DFT results

Q: What does HSE06 give for Cs4Rb2ZnFeO5 [Cm]?
A: The calculated min. direct gap is 2.50 eV.